When a top Hf atom (originally bonded to 6 F) carrying 3 NMe2 (the surface has 3 F fewer) on amorphous-state HfOF2 (lateral cell area of 1.39 nm²) is calculated with r2SCAN+rVV10 (remark: one site of one small amorphous model), the Bader charge of the Hf atom is 2.66 e, the total Bader charge of the ligands is -1.59 e, the outward displacement of the Hf atom is -0.03 Å, the length of the Hf atom's shortest bond to the surface is 2.04 Å and the number of the Hf atom's remaining bonds to the surface is 2.
We ran transition-state theory on rev-vdW-DF2//r2SCAN+rVV10 on the reaction O-H* + O-AlCl2* → (O)2AlCl* + HCl (later ligand exchange; following O-H* + AlCl3 → O-AlCl2* + HCl; the grafted Al is bonded to one O and two OH of the surface) on amorphous Ta2O5 surface with an OH density of 4.7 nm⁻² (1.27 nm² slab cell) (remark: r2SCAN+rVV10 missed its lab check on barriers; one patch of a glass that a learned potential made; the products lie above the transition state) and found that its log10 of the rate constant of crossing the barrier in s⁻¹ (100 °C) is 1.1, its log10 of the rate constant of crossing the barrier in s⁻¹ (200 °C) is 3.7, its log10 of the rate constant of crossing the barrier in s⁻¹ (300 °C) is 5.3 and its log10 of the rate constant of crossing the barrier in s⁻¹ (400 °C) is 6.5.
We ran r2SCAN-D4//ωB97X-D3(BJ) on the gas-phase addition Ta((CH3)3CN)(N(CH3)2)3 + SiH4 → Ta((CH3)3CNH)(N(CH3)2)3(SiH3) (remark: not checked against measurements) and found that its activation enthalpy at 298 K (from separated reactants, singlet path) is 95.6 kJ/mol.
We ran CCSD(T) with measured sublimation enthalpies and rev-vdW-DF2's formation energy of the solid on the reaction Cu(hfac)(vtms)(g) + 7/2 [AlH(CH3)2]2(g) → CuAl2(s) + Al(hfac)(CH3)2(g) + 4 Al(CH3)3(g) + vtms(g) + 7/2 H2(g) (hfac: hexafluoroacetylacetonate, vtms: vinyltrimethylsilane, SiC5H12) and found that its reaction enthalpy at 298 K is 0.04 eV.
We ran RPBE on the surface vacancy V_Si on Mo/Si-terminated MoSi2(103) (C11b structure) (unreconstructed surface) (remark: not checked against measurements; this ideal face wouldn't be stable in equilibrium; may not be converged with the cell's size) and found that its effective formation energy (against the bulk, stoichiometric crystal at 300 °C) is 1.24 eV.
We ran ωB97M-V//r2SCAN+rVV10 on the reaction LaCl3(py)* + pyridine(g) → LaCl3(py)2* (py = pyridine) at a top La atom (originally bonded to 6 O) on clean h-La2O3(0001) (lateral cell area of 1.20 nm²) (remark: not checked against measurements; a state may be metastable) and found that its reaction energy of the ligand's uptake is -0.15 eV.
When a free-standing TiO2(110) thin film (rutile, P42/mnm, 6 cation layers) (2×1 lateral cell (38 Å²), no adsorbates, 1 substitutional Zr at Ti sites, dopants in the film centre) is calculated with r2SCAN+rVV10 (remark: not checked against measurements), the mean change on doping in the bond vectors of cation layer 1 (counted from the surface, mean of both faces) is 0.01 Å, the mean change on doping in the bond vectors of cation layer 2 (counted from the surface, mean of both faces) is 0.01 Å and the mean change on doping in the bond vectors of cation layer 3 (counted from the surface, mean of both faces) is 0.05 Å.
When an N atom (bonded to N and O) of intact adsorbed N2O on pristine GaN (10-10) facet (adsorbed at an areal density of 1.01/nm²) is calculated with r2SCAN+rVV10, the bond length N-N is 1.24 Å, the bond length N-O is 1.36 Å and the height above the adsorbate-free surface's top heavy atom is 2.2 Å.